Within DFT (LDA), a neutral missing Sc atom (V(Sc)) (site 1 of 2) in Cu5MgSc4 (No. 123) (40-atom cell, μi = μi(pure element)) (remark: doubtful: it includes the strain energy of another functional's geometry) is found to have a defect formation energy of 2.7 eV.
Within r²SCAN+D4, a neutral Ba-on-La antisite in BaLa2Se3 (P-3m1) (24-atom cell, from the pure elements) is found to have a defect formation energy of 0.1 eV.
A neutral B interstitial in LaTiGe3 (P63/mmc) (30-atom cell, from the pure elements) was studied in DFT-HSE06 (remark: doubtful: it includes the strain energy of another functional's geometry), where its defect formation energy equals 2.8 eV.
Within DFT-HSE06, a neutral Pt vacancy (next to 6 Au and 6 Pt) in Pt5Au4 (I4/mmm) (27-atom cell, Pt-rich) (remark: doubtful: it includes the strain energy of another functional's geometry) is found to have a defect formation energy of 0.9 eV.